[optB88-vdW//rev-vdW-DF2] bond scission of adsorbed CH₃N(CH)CH₂ that gives CH₃N(CH)CH* and H* on iridium (111) (remark: not checked against measurements): reaction energy (each species adsorbed separately) = -0.16 eV
[HSE06 on r2SCAN geometries] amorphous indium gallium zinc oxide with an atomic ratio of In:Ga:Zn = 4:1:1, H atom (neighbours Zn at 1.77 Å (which has 4 O), In at 1.81 Å (5 O); nearest O at 2.45 and 2.52 Å) at interstitial H (charge -1; as H on metal; nearest metals Zn at 1.8 Å, In at 1.8 Å, In at 2.8 Å, Ga at 2.9 Å and In at 3.0 Å) (remark: such values missed their lab check, which had only other elements; a learned potential made the glass; usually not the lowest form at this charge): quadrupole coupling C_Q of ²H = 0.080 MHz, field-gradient asymmetry η = 0.03
[LAK on r2SCAN geometries] heavily doped InP (F-43m) with 1.56% substitution of P by S ([S] = 3.1×10²⁰ cm⁻³), non-SOC calculation, ordered array of charge-neutral dopants, undoped r2SCAN+rVV10 cell parameters (remark: not checked against measurements): band velocity relative to the undoped band's (corrected for the array's band folding, at the Fermi surface) = 1.01, spectral weight kept by the unfolded band (at the Fermi surface) = 97 %, share of the band on S (at the Fermi surface) = 3.0 %, share of the band on the replaced atom before doping (at the Fermi surface) = 0.6 %
[PBEsol + Boltzmann transport with a constant mean free path] NbPt3 in Pmmn, r2SCAN structure, axes a < c < b (remark: the same calculation in r2SCAN missed its lab check; so anisotropic that a polycrystal's value can lie far from the mean): apparent carrier density from the size of the mean Hall coefficient at 295 K = 2.07 ×10²² cm⁻³, Hall mobility at 295 K per nm of mean free path = 2.05 cm²/(V s)
[RPBE] F-doped Σ13 (314̄0)[0001] symmetric tilt grain boundary in hcp Ru, 0.83 nm² per solute atom (remark: only its sign in r2SCAN was checked against measurements; the host has moments that may be an artifact): Rice-Wang change in the work of separation per solute atom (negative if embrittling) (solute at its most stable site on either fracture surface) = -3.76 eV
[transition-state theory on CCSD(T)//PBE0-D3(BJ)] gas-phase reaction TeMe2 + H2O → TeMe(OH) + CH4 (remark: not checked against measurements; the barrier from the reactants' complex may be much higher): log10 of the rate per molecule in s⁻¹ under 100 Pa of the co-reactant (200 °C) = -26.5, log10 of the rate per molecule in s⁻¹ under 100 Pa of the co-reactant (300 °C) = -21.4, log10 of the rate per molecule in s⁻¹ under 100 Pa of the co-reactant (400 °C) = -17.7
[rev-vdW-DF2] reaction Ti(Cp)* + H* → Ti* + CpH* on Si-terminated TiSi(210) (axes b < c < a) (remark: this method missed its lab check; a lower minimum lies just before the saddle; only an estimate, as no saddle converged): activation barrier from the separately adsorbed reactants = 2.81 eV
[optB88-vdW//rev-vdW-DF2] Ti(CH₃NCH₂)(N(CH₃)₂) on Al₃Ti(110), Al termination (remark: the same calculation in rev-vdW-DF2 missed its lab check; the program warned about an electronic state): formation energy (against Ti(s), CH4(g), NH3(g) and H2(g)) = 1.45 eV